First-principles data

HSE06 hybrid DFT gives TiBaLi2O4 (space group I-42m) (+1.5% uniaxial strain along [001], other dimensions held) a calculated band-gap energy of 6.01 eV.
r2SCAN meta-GGA predicts that Co2GaGe (space group Fm-3m) (+3% biaxial strain in the (001) plane) has a calculated band-gap energy of 0.00 eV.